First-principles data

Crystal & Symmetry & Case & Method & Calculated band gap [eV] & measured \\
\hline
ordered Hf₀.₅Ti₀.₅O₂ & Pmmn & P = 2 GPa & optB88-vdW & 2.24 & Hf0.5Ti0.5O2 (orthorhombic, Pbcn): optical gap 3.42 eV (film, as deposited, indirect allowed transition, XPS Hf:Ti 0.48:0.52, optical absorption) \\
ordered Mg₀.₇₅Zn₀.₂₅O & Cmmm & - & revPBE+D3 & 3.27 & - \\